Simulation summary

Within r2SCAN+D3(BJ)-ATM, BrI₃Nb₂O₂ (P1, No. 1) is found to have an enthalpy of mixing ΔH_mix from the C2 end members NbOBr₂ and NbOI₂ of -0.865 meV/atom.